Computed values

r2SCAN+rVV10 gives C14H12O8Zn2 (I41/a) a B of 27.8 GPa.

DFT-r2SCAN predicts that Li2BF5 (I41/amd) has a mn* parallel to the (001) plane of 0.71 mₑ and a c-axis electron effective mass of 0.74 mₑ.